compound  space group  system  functional  result
ZnInAlS4  I-4  (100) surface  r2SCAN meta-GGA  ionisation energy 6.57 eV
tetragonal intermetallic CaSc2Au3  P4/mmm  -  r2SCAN meta-GGA  formation energy from the elements -0.85 eV atom⁻¹